Simulation summary

Crystal; Symmetry; System; Theory; Distance between K and its 4 nearest C neighbours [Å]; Stretching force constant between potassium and each of its 4 nearest carbon atoms [eV/Å²]
3C-silicon carbide; F-43m; K substituting for Si, +1 charge state with 2 unpaired e⁻; HSE; 2.32; 6.3